DFT results

Crystal, Symmetry, System, Theory, Result
monoclinic ordered Hf0.125Ti0.875Si, Pm, -4.5% biaxial strain in the (001) plane, PET-OMat-S (machine-learned potential), "energy relative to the unstrained cell 54.83 meV/atom; mean in-plane stress, positive in tension -13.17 GPa"
rhombohedral TiMoCSi, R3m, -, PBEsol, formation energy -0.49 eV/atom
orthorhombic HfTiCSi, Pmn21, "+2.4% biaxial strain in the (001) plane, other dimensions held", PBEsol, "density of states within about 0.2 eV of the Fermi level 0.388 states/eV per atom; energy relative to the unstrained cell 17.94 meV/atom; mean in-plane stress, positive in tension 8.488 GPa"
orthorhombic Pb2TiSnO6, Pmm2, -, MACE-MPA-0 (machine-learned potential), lowest optical phonon at the zone centre (negative if imaginary) -40.92 cm⁻¹
hexagonal ScTaInC, P63mc, -0.8% biaxial strain in the (0001) plane, PET-OMAD-S (machine-learned potential), volume 16.1 Å³/atom
rhombohedral SrMgS2, R-3m, +2% uniaxial strain along [11-20], PBEsol, volume 21.9 Å³/atom
rhombohedral MoCoAl10, R-3, +1.6% biaxial strain in the (0001) plane, PBEsol, "density of states within about 0.4 eV of the Fermi level 0.471 states/eV per atom; energy relative to the unstrained cell 4.162 meV/atom; mean in-plane stress, positive in tension 2.778 GPa"
orthorhombic InGaAsSb, Pmm2, -, PW91+SOC, theoretical band gap 0.00 eV